DFT results

| Formula | Case | Functional | Remark | Result |
|---|---|---|---|---|
| polar o-ZrO$_2$ with 6.25% of the cations replaced by Y and 1.56% of the O sites left vacant as compensation | (111) layer, -3% biaxial strain, one quasi-random Zr$_{30}$Y$_2$O$_{63}$ structure, lowest polarization-inversion path found with no constraint on the path, 32 formula units | PBEsol | not checked against measurements; the path passes a structure below both polar states | polarisation switching barrier 13.7 meV per formula unit |
| cation-codoped polar orthorhombic Hf$_{0.5}$Zr$_{0.5}$O$_2$ containing Sc (3.12% of cation sites) and Ta (3.12% of cation sites) | unstressed, one Hf$_{15}$Zr$_{15}$ScTaO$_{64}$ SQS, uniform polarization inversion, polar → tetragonal → reversed polar | LDA | not checked against measurements | polarisation switching barrier 57.3 meV per formula unit; end-point energy difference of the switching path (final minus initial) at fixed dopant arrangement 0.4 meV per formula unit; P$_s$ along c (ΔP/2) 56.8 μC/cm2 |
| polar orthorhombic HfO$_2$ (space group Pca2₁) | (001) orientation, -2% biaxial strain, uniform P reversal, SA pathway (O across the cation planes) via Pbcm | r2SCAN | not checked against measurements | polarisation switching barrier 173.9 meV per formula unit; P$_s$ along c (ΔP/2) 67.8 μC/cm2 |
| polar orthorhombic (Pca21) ZrO2 with In on 12.5% of the cation sites and Ta on 12.5% of the cation sites | stress-free, one quasi-random Zr24In4Ta4O64 cell, uniform polarization reversal through the tetragonal structure | r2SCAN | not checked against measurements | polarisation switching barrier 50.6 meV per formula unit; end-point energy difference of the switching path (final minus initial) at fixed dopant arrangement 0.1 meV per formula unit; P$_s$ along c (ΔP/2) 49.7 μC/cm2 |
| polar o-ZrO$_2$ with 3.12% of the cations replaced by Sr and 1.56% of the O sites left vacant as compensation | zero pressure, single Zr$_{31}$SrO$_{63}$ SQS realization, lowest switching path found with all atoms free to move independently, 32 f.u. | r²SCAN+rVV10 | not checked against measurements; the saddle is unconfirmed | polarisation switching barrier 28.5 meV per formula unit |
| polar orthorhombic (Pca21) HfO2 with Co on 6.25% of the cation sites and compensating vacancies on 3.12% of the O sites | stress-free, one quasi-random Hf30Co2O62 cell, uniform polarization reversal through the tetragonal structure | r²SCAN+rVV10 | not checked against measurements | polarisation switching barrier 55.0 meV per formula unit; end-point energy difference of the switching path (final minus initial) at fixed dopant arrangement 18.7 meV per formula unit; P$_s$ along c (ΔP/2) 46.4 μC/cm2 |
| w-Ga$_{0.75}$Sc$_{0.25}$N:Al with Al at 8.33% of cation sites | zero pressure, single Ga$_{32}$Sc$_{12}$Al$_4$N$_{48}$ SQS realization, lowest switching path found with all atoms free to move independently, 48 f.u. | LDA | not checked against measurements | polarisation switching barrier 91.1 meV per formula unit |
| w-GaN:B with B at 16.7% of cation sites | zero stress, single Ga$_{40}$B$_8$N$_{48}$ SQS, homogeneous polarization switching via the nonpolar h-BN-like phase | r²SCAN+rVV10 | not checked against measurements | polarisation switching barrier 397.6 meV per formula unit; end-point energy difference of the switching path (final minus initial) at fixed dopant arrangement 4.0 meV per formula unit |
| Ce-alloyed polar Pca2₁ Hf$_{0.5}$Zr$_{0.5}$O$_2$ with Ce on 6.25% of cation sites | (111)-oriented film at -1% epitaxial strain, biaxial, one Hf$_{15}$Zr$_{15}$Ce$_2$O$_{64}$ special quasirandom structure, uniform switching through the t-phase | HSE06 on r²SCAN+rVV10 geometries | not checked against measurements | polarisation switching barrier 49.7 meV per formula unit |
| wurtzite ZnO alloyed with Mg at 25% of cation sites, with Mg filling contiguous (0001) planes in turn | mechanically free, Zn$_{36}$Mg$_{12}$O$_{48}$ cell, homogeneous polarity inversion along the layered hexagonal pathway | HSE06 on r²SCAN+rVV10 geometries | not checked against measurements | polarisation switching barrier 83.9 meV per formula unit |
| polar orthorhombic (Pca21) ZrO2 with Ge on 6.25% of the cation sites | (111) film at -1% biaxial strain, one quasi-random Zr30Ge2O64 cell, uniform polarization reversal through the tetragonal structure | r²SCAN+rVV10 | not checked against measurements; the path passes a structure below both polar states | polarisation switching barrier 13.2 meV per formula unit |
| wurtzite Al0.83Sc0.17N with In on 16.7% of the cation sites | stress-free, one quasi-random Al32Sc8In8N48 cell, uniform polarization reversal through the layered hexagonal structure | r²SCAN+rVV10 | not checked against measurements | polarisation switching barrier 217.0 meV per formula unit; end-point energy difference of the switching path (final minus initial) at fixed dopant arrangement -0.1 meV per formula unit; P$_s$ along c (ΔP/2) 120.8 μC/cm2 |
| polar orthorhombic (Pca2_1) ZrO$_2$, Y on 3.12% of cation sites, Ga on 3.12% of cation sites, compensating O vacancies on 1.56% of O sites | zero stress, one Zr$_{30}$YGaO$_{63}$ SQS supercell, coherent switching, oxygen moving across the cation planes, Pbcm pathway | LDA | not checked against measurements | polarisation switching barrier 118.3 meV per formula unit; end-point energy difference of the switching path (final minus initial) at fixed dopant arrangement 2.9 meV per formula unit; P$_s$ along c (ΔP/2) 67.9 μC/cm2 |
| Ce-alloyed polar Pca2₁ HfO$_2$ with Ce on 6.25% of cation sites | (111) thin film, in-plane biaxial strain +3%, one Hf$_{30}$Ce$_2$O$_{64}$ quasirandom supercell, homogeneous ferroelectric switching along the Pbcm path in which O²⁻ penetrates the cation planes | PBEsol | not checked against measurements | polarisation switching barrier 181.6 meV per formula unit; end-point energy difference of the switching path (final minus initial) at fixed dopant arrangement -9.2 meV per formula unit; P$_s$ along c (ΔP/2) 76.0 μC/cm2 |
| w-ZnO:Mg with Mg at 16.7% of cation sites | (0001) layer, +3% biaxial strain, one quasi-random Zn$_{40}$Mg$_8$O$_{48}$ structure, lowest polarization-inversion path found with no constraint on the path, 48 formula units | r²SCAN+rVV10 | not checked against measurements | polarisation switching barrier 48.4 meV per formula unit |
| cation-codoped polar orthorhombic Hf$_{0.5}$Zr$_{0.5}$O$_2$ containing Gd (6.25% of cation sites) and Ta (6.25% of cation sites) | unstressed, one Hf$_{14}$Zr$_{14}$Gd$_2$Ta$_2$O$_{64}$ SQS, uniform polarization inversion, polar → tetragonal → reversed polar | r2SCAN | not checked against measurements; probably an upper bound | polarisation switching barrier 52.1 meV per formula unit |
| wurtzite GaN alloyed with Sc at 33.3% of cation sites, where Sc-containing and Sc-free basal cation planes alternate | zero stress, Ga$_{32}$Sc$_{16}$N$_{48}$ supercell, lowest-energy unconstrained polarization switching path found for 48 formula units | LDA | not checked against measurements | polarisation switching barrier 87.5 meV per formula unit |
| wurtzite AlN with La on 16.7% of the cation sites, with the dopants filling adjacent basal planes in turn | stress-free, Al40La8N48 cell, uniform polarization reversal through the layered hexagonal structure | PBEsol | not checked against measurements | polarisation switching barrier 332.3 meV per formula unit; end-point energy difference of the switching path (final minus initial) at fixed dopant arrangement 0.1 meV per formula unit; P$_s$ along c (ΔP/2) 119.8 μC/cm2 |
| polar orthorhombic (Pca21) ZrO2 with Ca on 3.12% of the cation sites and compensating vacancies on 1.56% of the O sites | (111) film at +2% biaxial strain, one quasi-random Zr31CaO63 cell, lowest unconstrained path found for polarization reversal in 32 formula units | r²SCAN+rVV10 | not checked against measurements | polarisation switching barrier 13.1 meV per formula unit |
| polar orthorhombic Hf$_{0.5}$Zr$_{0.5}$O$_2$ (space group Pca2₁) | (001)-oriented film at -1% epitaxial strain, biaxial, one Hf$_{16}$Zr$_{16}$O$_{64}$ special quasirandom structure, uniform switching through the t-phase | r²SCAN+rVV10 | not checked against measurements | polarisation switching barrier 65.2 meV per formula unit; P$_s$ along c (ΔP/2) 57.2 μC/cm2 |
| cation-codoped polar orthorhombic ZrO$_2$ containing In (3.12% of cation sites) and Ta (3.12% of cation sites) | zero pressure, single Zr$_{30}$InTaO$_{64}$ SQS realization, lowest switching path found with all atoms free to move independently, 32 f.u. | r2SCAN | not checked against measurements | polarisation switching barrier 37.3 meV per formula unit |
| polar o-Hf$_{0.5}$Zr$_{0.5}$O$_2$ with 3.12% of the cations replaced by Ca and 1.56% of the O sites left vacant as compensation | (001) film with ε$_{xx}$ = ε$_{yy}$ = +1% in the film plane, one Zr$_{16}$Hf$_{15}$CaO$_{63}$ SQS supercell, homogeneous reversal, former spacer layers carrying the polarization afterwards and former polar layers acting as spacers | r2SCAN | not checked against measurements | polarisation switching barrier 22.4 meV per formula unit; end-point energy difference of the switching path (final minus initial) at fixed dopant arrangement 12.2 meV per formula unit; P$_s$ along c (ΔP/2) 44.1 μC/cm2 |
| w-GaN:Sc with Sc at 41.7% of cation sites | uniform switching path through layered-hexagonal, (0001) film, ε$_{biax}$ = +3%, one quasirandom Ga$_{28}$Sc$_{20}$N$_{48}$ cell | PBEsol | not checked against measurements | polarisation switching barrier 103.2 meV per formula unit; end-point energy difference of the switching path (final minus initial) at fixed dopant arrangement -1.2 meV per formula unit |
| w-AlN:Sc with Sc at 45.8% of cation sites | zero stress, single Al$_{26}$Sc$_{22}$N$_{48}$ SQS, homogeneous polarization switching via the nonpolar h-BN-like phase | HSE06 on r²SCAN+rVV10 geometries | not checked against measurements | polarisation switching barrier 27.3 meV per formula unit |